Computed values

We ran HSE on a (110)-oriented ordered InSe0.5S0.5 surface in Pmn21 (3.8 Å thick) and found that its theoretical minimum direct band gap is 1.626 eV.

When SrPb3V2O8 in Amm2 is calculated with HSE, the magnetic moment per atom is 0.1 Bohr magnetons per atom.